r²SCAN on r²SCAN+rVV10 geometries run on bare TiO2 anatase (101) surface, Si atom (in Cl3Si; bonded to 3 Cl, and to O of the surface) of reacted SiCl4 (split into Cl3Si (on O and Ti) and Cl (on Ti)), coverage 0.86 per nm² (remark: other products may be lower) finished: Bader effective charge of silicon in the ground state = 2.98 e, Q_Bader of Si (final state, incl. core-hole charge) = 2.61 e, increase in the adsorbate's Bader electron population with the core hole (an overestimate of the charge transfer) = 0.33
HSE06 run on V_N defect in the interface region of SiO2 on GaN(1-100), 6.2 Å into the GaN from interface 1, at a site bonded to 4 Ga (remark: one site in one model; this method missed its lab check) finished: isotropic 69Ga hyperfine parameter at the most spin-polarized atom in charge state +2 = 81.3 MHz
PW6B95-D3(BJ)//ωB97X-D3(BJ) run on gas-phase protolysis MoO2(acac)2 + N2H4 → MoO2(NH2NH)(acac) + Hacac, Hacac: acetylacetone (enol), acac: acetylacetonate (remark: the same calculation in ωB97M-V missed its lab check on activation energies; the saddle lies below the separated products) finished: singlet TS enthalpy relative to isolated reactants (T = 298 K) = 10.6 kJ mol⁻¹
r2SCAN run on indium zinc oxide (amorphous, 1 In per 5 Zn), Zn atom (bonded to 4 O; 1.73 Å from the defect) at an O vacancy (charge +2; the missing O was bonded to 1 In and 3 Zn; nearest metals Zn at 1.7 Å, Zn at 1.9 Å, Zn at 2.5 Å, In at 2.7 Å and Zn at 3.3 Å) (remark: such values missed their lab check; a learned potential made the glass; includes a lasting rearrangement of the glass) finished: ⁶⁷Zn NMR quadrupolar coupling parameter C_Q = 11.0 MHz, electric-field-gradient (EFG) asymmetry η = 0.61
r2SCAN run on Ru2Si in Pnma, free-standing 0.79 nm diameter [010] nanowire, 15 atoms per repeat, as Ru10Si5 (remark: magnetic here, unlike the bulk, perhaps spuriously; functionals differ widely on its moments) finished: largest local magnetic moment on any atom = 1.51 μ_B, minimum local magnetic moment (negative if antiparallel to the largest) = -0.24 μ_B, net magnetic moment per 15-atom cell (sum of atomic moments) = 4.69 μ_B
r2SCAN run on 4H-SiC in P63mc, F_C-Ti_Si complex, in its lowest form at each charge (remark: not checked against measurements) finished: P_min (q = +3, EF at VBM), lowest principal value of the elastic dipole tensor Pij (P > 0 for expansion) = 0.5 eV, elastic dipole tensor, middle principal component, q = +3, EF at VBM, positive if the defect expands the lattice = 16.4 eV, largest principal value of the elastic dipole tensor in charge state +3 with the Fermi level at the VBM (positive for lattice expansion) = 18.7 eV
r²SCAN+rVV10 run on amorphous Si2N2O with 1.7 NH2, 3.4 OH and 3.4 NH per nm², reaction NH2* + H2O → OH* + NH3 (surface group's replacement), 1.18 nm² cell (remark: one patch of a glass that a learned potential made) finished: transition-state Hirshfeld charge of the reacting nitrogen atom = -0.20 e, transition-state Hirshfeld charge of the reacting oxygen atom = -0.26 e, transition-state Hirshfeld charge of the reacting hydrogen atom = 0.10 e
LAK + Landauer transport run on zinc at a Σ3 (112)[1-10] symmetrical tilt grain boundary in face-centered cubic rhodium, substituting for Rh, 2.83 solute atoms per nm² (remark: the same calculation in r2SCAN missed its lab check on pure metals' clean boundaries; may not be converged) finished: solute-induced increase in specific grain boundary resistance = 0.115 fΩ m², ASR (area-specific resistance) = 0.463 fΩ m², average electron reflection coefficient = 51.9 %, Landauer–Büttiker conductance per unit area = 1.121 ×10¹⁵ S/m²
PBE0-D3(BJ) on r²SCAN+rVV10 geometries run on organosilicate glass (SiCOH) with 25% of the bridging O atoms replaced by CH2 (Si32C16O48H32 supercell), reaction Si-C + CH3OH → Si-OCH3 + H-C of one molecule with one Si-C bond, at one 1.86 Å bond picked for a low transition state, with the attacked Si bonded to 3 O and 1 C, and the leaving C to 2 H and 2 Si at angles of 108°, 111° and 114° to the bond (remark: the glass is a bond-switching model) finished: computed Γ-point band gap of the cell before the molecule is introduced = 7.01 eV, computed Γ-point band gap of the supercell in the pre-reaction complex = 7.07 eV, computed Eg(Γ) at the transition state = 6.85 eV, computed zone-centre energy gap of the cell at the product geometry = 7.07 eV
rev-vdW-DF2//r²SCAN+rVV10 run on ZrCp(NMe2)3 adsorbed on hydroxylated β-Ga2O3(010), with 5.8 terminal OH and 5.8 bridging OH per nm², coverage 0.73 per nm², intact (remark: not checked against measurements) finished: adsorption energy, defined as E(adsorbate/surface) − E(surface) − E(free adsorbate) = -1.09 eV
r2SCAN run on indium gallium oxide (amorphous, 1 In per 2 Ga), O atom (bonded to 2 In and 1 Ga; 2.67 Å from the defect) at an O vacancy (charge +2; the missing O was bonded to 2 In and 2 Ga; nearest metals Ga at 2.3 Å, In at 2.4 Å, Ga at 2.4 Å, In at 2.4 Å and Ga at 3.3 Å) (remark: such values missed their lab check; a learned potential made the glass) finished: electric quadrupole coupling constant C_Q of the O-17 nucleus = 4.29 MHz, electric-field-gradient (EFG) asymmetry η = 0.44
r²SCAN+rVV10 run on O2 adsorbed on monolayer MoSe2 (freestanding), coverage 0.66 per nm², intact (remark: not checked against measurements; at best metastable, as a reacted form is lower in r2SCAN+rVV10) finished: adsorption energy, defined as E(adsorbate/surface) − E(surface) − E(free adsorbate) = -0.11 eV
r²SCAN-D4/SMD//B3LYP-D4 run on F⁻ attack on a SiH2(GeH3)-GeH3 cluster representing SiGe with Si–Ge bond rupture in aqueous medium, 4 further explicit waters, etchant at 1 mol/L, associative path (remark: this method missed its lab check; no saddle was found, so a constrained structure stands in for it) finished: ΔG of TS2 vs. separated reactants (Si–Ge cleavage, 25 °C) = 72.2 kJ mol⁻¹, ΔG(isolated reactants → TS3) at 25 °C with the Si-O bond forming in TS3 = 74.1 kJ mol⁻¹
HSE06 run on W on Te's site in free-standing monolayer 2H-MoTe2 (remark: the defect holds the carrier little better than the perfect sheet does; such values missed their lab check) finished: (2-/1-) defect level above the top of the valence band = 1.82 eV, (2-/1-) defect level below the bottom of the conduction band = -0.25 eV, CTL (-1/-2) w.r.t. vacuum = -3.40 eV
RPBE//rev-vdW-DF2 run on dissociation of adsorbed CH3C(CH2)2NH2 into adsorbed CH3C(CH)(CH2)NH2 and H on Pt(111) (remark: not checked against measurements) finished: ΔE of reaction with adsorbates at infinite separation = 0.79 eV
PBE0-D3(BJ)//ωB97X-D3(BJ) run on the gas-phase dissociative electron attachment e⁻ + CoCp(C2Me2) → Co(C2Me2)⁻ + Cp, C2Me2: 2-butyne (remark: not checked against measurements; a ground state's spin is unsure) finished: minimum energy thermochemically required for the reaction at 0 K = 3.43 eV